formula  space group  theory  result
Y2CoIr4P3  P-4m2  r²SCAN  nearest-neighbour Ir–P distance 2.27 Å; nearest-neighbour Co–Ir distance 2.39 Å; nearest-neighbour Y–Ir distance 3.07 Å
orthorhombic AuRh₂La₂  Cmmm  r²SCAN  nearest-neighbour Rh–Au distance 2.72 Å; nearest-neighbour La–Rh distance 2.87 Å
monoclinic PaCe₂Rb₂Se₆  C2/m  r2SCAN+rVV10  nearest-neighbour Pa–Se distance 2.87 Å; nearest-neighbour Ce–Se distance 2.98 Å; nearest-neighbour Rb–Se distance 3.45 Å
Ti5ZnAl2  I4/mmm  r²SCAN  nearest-neighbour Ti–Al distance 2.81 Å; nearest-neighbour Ti–Zn distance 2.83 Å
triclinic C₁₇H₁₄BrFO₂S  P1̄  r2SCAN+rVV10  nearest-neighbour C–H distance 1.08 Å; nearest-neighbour C–F distance 1.36 Å; nearest-neighbour C–O distance 1.36 Å; NN C–C separation 1.37 Å; nearest-neighbour O–S distance 1.50 Å; nearest-neighbour C–Br distance 1.91 Å
Y5RuAu4  P4/mmm  r²SCAN  nearest-neighbour Y–Ru distance 2.98 Å; nearest-neighbour Y–Au distance 3.08 Å
orthorhombic YSb₃O₉  Cmcm  r²SCAN  nearest-neighbour Sb–O distance 1.92 Å; nearest-neighbour Y–O distance 2.34 Å
orthorhombic PdCuCsF₅  Imma  r²SCAN  nearest-neighbour Cu–F distance 1.93 Å; nearest-neighbour Pd–F distance 1.97 Å; nearest-neighbour Cs–F distance 2.92 Å
trigonal ordered Cs₁.₅Rb₀.₅MnI₄  P3̄m1  r2SCAN+U+rVV10  nearest-neighbour Mn–I distance 2.64 Å; nearest-neighbour Rb–I distance 3.40 Å; nearest-neighbour Cs–I distance 3.67 Å
tetragonal Au₃NiHf₂  P4mm  r²SCAN  nearest-neighbour Hf–Au distance 2.68 Å; nearest-neighbour Ni–Au distance 2.77 Å; nearest-neighbour Hf–Ni distance 2.79 Å
rhombohedral Pt₃NiO₈  R3̄m  r2SCAN+rVV10  nearest-neighbour Ni–O distance 1.91 Å; nearest-neighbour Pt–O distance 2.01 Å
monoclinic WMg₂AgO₆  P2₁/c  r²SCAN  nearest-neighbour W–O distance 1.88 Å; nearest-neighbour Ag–O distance 2.00 Å; nearest-neighbour Mg–O distance 2.03 Å
monoclinic C₆H₈CdN₁₀O₄  C2/c  r2SCAN+rVV10  nearest-neighbour N–H distance 1.02 Å; nearest-neighbour C–H distance 1.09 Å; nearest-neighbour C–O distance 1.25 Å; NN N–N separation 1.27 Å; nearest-neighbour C–N distance 1.33 Å; nearest-neighbour Cd–N distance 2.24 Å
monoclinic Zn₃RhY  P2₁/m  r²SCAN  nearest-neighbour Rh–Zn distance 2.48 Å; NN Zn–Zn separation 2.56 Å; nearest-neighbour Y–Rh distance 2.88 Å
triclinic Fe₂Pb₃F₁₂  P1̄  r2SCAN+U  nearest-neighbour Fe–F distance 1.90 Å; nearest-neighbour Pb–F distance 2.35 Å
tetragonal LiBSe₂  I4̄2d  r²SCAN  nearest-neighbour B–Se distance 2.08 Å; nearest-neighbour Li–Se distance 2.54 Å
CsRbPbCl4  I4mm  r2SCAN+rVV10  nearest-neighbour Pb–Cl distance 2.79 Å; nearest-neighbour Rb–Cl distance 3.20 Å; nearest-neighbour Cs–Cl distance 3.30 Å
tetragonal Sn₄IrRh  P4/mmm  r²SCAN  nearest-neighbour Rh–Sn distance 2.75 Å; nearest-neighbour Ir–Sn distance 2.76 Å
Sr2CuAu6Si  R-3m  r²SCAN  nearest-neighbour Au–Si distance 2.42 Å; nearest-neighbour Cu–Au distance 2.51 Å; nearest-neighbour Sr–Au distance 3.48 Å
PdAu2Ga2  C2/m  r²SCAN  nearest-neighbour Pd–Ga distance 2.60 Å; nearest-neighbour Au–Ga distance 2.73 Å
orthorhombic Cu₃Ni₉Ta₄  Pmm2  r²SCAN  nearest-neighbour Ni–Cu distance 2.47 Å; NN Ni–Ni separation 2.51 Å; nearest-neighbour Ta–Ni distance 2.52 Å
tetragonal ReRb₂OCl₅  I4mm  r2SCAN+rVV10  nearest-neighbour Re–O distance 1.68 Å; nearest-neighbour Re–Cl distance 2.39 Å; nearest-neighbour Rb–Cl distance 3.41 Å
orthorhombic Al₉Mg₂Sr₃  Immm  r²SCAN  NN Al–Al separation 2.71 Å; nearest-neighbour Mg–Al distance 2.84 Å; nearest-neighbour Sr–Al distance 3.29 Å
tetragonal CuTiSiP  P4/nmm  r²SCAN  nearest-neighbour Cu–P distance 2.40 Å; NN Si–Si separation 2.45 Å; nearest-neighbour Ti–P distance 2.60 Å
monoclinic BiIn₂La₈  C2/m  r²SCAN  nearest-neighbour La–In distance 3.27 Å; NN La–La separation 3.34 Å; nearest-neighbour La–Bi distance 3.44 Å
monoclinic Al₄Pd₂Y₃  C2/m  r²SCAN  nearest-neighbour Pd–Al distance 2.59 Å; nearest-neighbour Y–Al distance 2.97 Å; nearest-neighbour Y–Pd distance 2.99 Å
monoclinic AsPSe₄  C2/c  r2SCAN+rVV10  nearest-neighbour P–Se distance 2.19 Å; nearest-neighbour As–Se distance 2.47 Å
V2Ru5As  Pbam  r²SCAN  nearest-neighbour Ru–As distance 2.47 Å; nearest-neighbour V–Ru distance 2.51 Å
rhombohedral Ga₆IrNiBa₂  R3̄m  r²SCAN  nearest-neighbour Ni–Ga distance 2.41 Å; nearest-neighbour Ir–Ga distance 2.47 Å; nearest-neighbour Ba–Ga distance 3.44 Å
orthorhombic WHfO₄  Cmmm  r2SCAN+U  nearest-neighbour W–O distance 2.01 Å; nearest-neighbour Hf–O distance 2.07 Å
C13H13NO2  P-1  r2SCAN+rVV10  nearest-neighbour C–H distance 1.08 Å; nearest-neighbour C–O distance 1.21 Å; nearest-neighbour C–N distance 1.33 Å; NN C–C separation 1.35 Å
monoclinic Al₁₀PtBa₃O₂₀  C2/m  r²SCAN  nearest-neighbour Al–O distance 1.73 Å; nearest-neighbour Pt–O distance 1.99 Å; nearest-neighbour Ba–O distance 2.54 Å